Simulation summary

When bis(ethylcyclopentadienyl)ruthenium adsorbed on a full inhibitor layer of (dimethylamino)dimethyl(3,3,3-trifluoropropyl)silane (bound by SiMe2(C2H4CF3)(NMe2) + H* → SiC5H10F3* + C2H7N; 2.1 per nm²) on amorphous SiO$_{2}$ with 4.1 OH per 100 Å² of surface (1.45 nm² cell) is calculated with transition-state theory on ωB97M-V//r2SCAN+rVV10 (remark: not checked against measurements; one patch of a glass that a learned potential made; the slab has a lower form; with estimated vibrations), the Arrhenius activation energy of molecular desorption at 250 °C is 0.82 eV, the log10 of the molecular desorption rate constant in s⁻¹ at 150 °C is 8.4, the log10 of the molecular desorption rate constant in s⁻¹ at 250 °C is 10.3 and the log10 of the molecular desorption rate constant in s⁻¹ at 350 °C is 11.6.

When trimethylgallium adsorbed on a full inhibitor layer of aniline (bound by aniline → C6H6N* + ½ H2; 4.5 per nm²), less one molecule per cell, on TiN (100), bare (1.78 nm² cell) is calculated with transition-state theory on optB88-vdW//r2SCAN+rVV10 (remark: not checked against measurements; with estimated vibrations), the Arrhenius activation energy of molecular desorption at 250 °C is 0.79 eV, the log10 of the molecular desorption rate constant in s⁻¹ at 150 °C is 6.6, the log10 of the molecular desorption rate constant in s⁻¹ at 250 °C is 8.4 and the log10 of the molecular desorption rate constant in s⁻¹ at 350 °C is 9.6.

When TiI4 adsorbed on a full inhibitor layer of aniline (bound by aniline → C6H6N* + ½ H2; 1.9 per nm²) on bare Ru(0001) surface (1.57 nm² cell) is calculated with transition-state theory on r2SCAN+rVV10 (remark: not checked against measurements; with estimated vibrations), the Arrhenius activation energy of molecular desorption at 400 °C is 3.49 eV, the log10 of the prefactor of molecular desorption in s⁻¹ at 400 °C is 18.2, the log10 of the molecular desorption rate constant in s⁻¹ at 250 °C is -15.4, the log10 of the molecular desorption rate constant in s⁻¹ at 400 °C is -7.9 and the log10 of the molecular desorption rate constant in s⁻¹ at 550 °C is -3.2.

We ran transition-state theory on optB88-vdW//r2SCAN+rVV10 on H2 adsorbed on a full inhibitor layer of trimethoxy(phenyl)silane (bound by SiPh(OMe)3 → SiC9H13O3* + ½ H2; 1.3 per nm²) on bare W(110) (1.48 nm² cell) (remark: r2SCAN+rVV10 missed its lab check on layers' densities and losses; some of the layer's molecules broke further as it was packed) and found that its Arrhenius activation energy of molecular desorption at 250 °C is 0.03 eV, its log10 of the molecular desorption rate constant in s⁻¹ at 150 °C is 12.6, its log10 of the molecular desorption rate constant in s⁻¹ at 250 °C is 12.7, its log10 of the molecular desorption rate constant in s⁻¹ at 350 °C is 12.8 and its log10 of the molecular desorption rate constant in s⁻¹ at 450 °C is 12.8.

When ZrCl4 adsorbed on a full inhibitor layer of butanethiol (bound by BuSH + OH* → C4H9S* + H2O; 3.3 per nm²), less one molecule per cell, on amorphous HfO2 with 6.7 OH per nm² (1.19 nm² cell) is calculated with transition-state theory on optB88-vdW//r2SCAN+rVV10 (remark: not checked against measurements; one patch of a glass that a learned potential made; with estimated vibrations), the Arrhenius activation energy of molecular desorption at 250 °C is 1.71 eV, the log10 of the molecular desorption rate constant in s⁻¹ at 150 °C is -1.3, the log10 of the molecular desorption rate constant in s⁻¹ at 250 °C is 2.6 and the log10 of the molecular desorption rate constant in s⁻¹ at 350 °C is 5.2.